When a single C-for-Ti substitution 1.8 Å under the terminating Si plane of C54 TiSi2(111) (lattice constants ordered a < b < c, carbon displaced from the site upon relaxation) is calculated with rev-vdW-DF2 (remark: this method missed its lab check on pure metals; the clean surface is partly reconstructed), the ΔEf(C_Ti) vs. CH4(g) − 2 H2(g) and solid Ti is 5.01 eV.
We ran BEEF-vdW on rescaled rev-vdW-DF2 geometries on Si in place of one Mo atom 3.1 Å below the Si-terminated tetragonal MoSi2(112) surface (remark: the same calculation in rev-vdW-DF2 missed its lab check on pure metals) and found that its E_f(Si_Mo) with respect to solid Si and Mo is 3.44 eV and its seg. energy (ref. like site at depth 5.0 Å, negative favors this site) is -0.72 eV.